Calculated properties

formula	space group	system	theory	remark	result
Au2SnBi2	P21/m	-	OFR2	doubtful	density of states N(E) averaged over approximately EF ± 0.2 eV 0.369 states/eV per atom
FePt5Zn4	P4/mmm	(110) surface, 4.0 Å film	HISS	doubtful: it includes the strain energy of another functional's geometry	specific surface energy 1.83 J/m²
monoclinic LaYS3 (lanthanum yttrium sulfide)	P21/m, #11	(100) facet, 15.6-Å-thick slab	r2SCAN+SOC	-	ionization energy 5.79 eV
(11-20)-oriented rhombohedral ordered AlAs0.4Sb0.6 surface	R3m, #160	6.3-Å-thick slab	HISS	-	computed smallest valence-to-conduction band gap at the same k-point 0.845 eV
trigonal AlAu2MgZn	P3m1, #156	-	PET-OMat-S (machine-learned potential)	-	atomic volume 18.6 A^3/atom
hcp Al	P63/mmc	Co substituting for Al, 1 in 36	r²SCAN	-	unit-cell edge length a 2.786 angstrom; c lattice constant 4.652 angstrom; average distance from the dopant site to its 12 nearest neighbors 2.731 angstrom; change in cell volume per atom -2.065 %
monoclinic BaO8V3	P21/m, #11	S_O (site 3 of 6), site fraction 1/32	mBEEF	doubtful: it includes the strain energy of another functional's geometry	ΔE_sub 3.97 eV
monoclinic C5MoSi3W	Cm, #8	-	r²SCAN	-	atomic volume 11.5 A^3/atom
monoclinic GeSeTe	C2/m, #12	ultrathin sheet, 2-layer	r2SCAN+D3(BJ)+SOC	-	cleavage energy Ecl 0.39 J/m²
MnRh2In	P4/mmm	under -1% of biaxial strain in the (001) plane	PBEsol+DMFT	-	maximum PM-phase persistent d-shell moment 3.890 μ_B; max. d-shell μ_inst 4.008 μ_B
hexagonal CuPbY	P63mc, #186	-	LDA	-	density of states N(E) averaged over approximately EF ± 0.2 eV 0.161 states/eV per atom
triclinic KSe4Sn2	P1, #1	-	HISS+SOC	-	computed largest Eg near the Fermi energy 2.305 eV; computed energy separation between the highest filled and lowest empty states 2.305 eV